DFT results

1. anatase TiO2 supercell of 12 formula units with 2 Ti replaced by Er and 1 O vacancy, lowest arrangement found, stress-free, space group P1, the ideal anatase cell's axes a ≤ b: DFT (LDA) (remark: not checked against measurements; includes local shifts around the defects) average a-axis polar displacement of titanium atoms 0.007 Å, average b-axis polar displacement of titanium atoms 0.012 Å, average polar displacement of Ti along c 0.008 Å, ionic contribution to the polarization based on formal charges 1.3 μC/cm2
2. rutile-phase TiO2 doped substitutionally with 1 Al in place of Ti and interstitially with 1 H per 8 formula units, lowest arrangement found, (110) film at +2% biaxial strain, space group P1, the ideal rutile cell's axes a ≤ b: DFT (LDA) (remark: not checked against measurements; undoped rutile TiO2 comes out much too soft; includes local shifts around the defects) average a-axis polar displacement of titanium atoms 0.039 Å, average b-axis polar displacement of titanium atoms 0.042 Å, average polar displacement of Ti along c 0.080 Å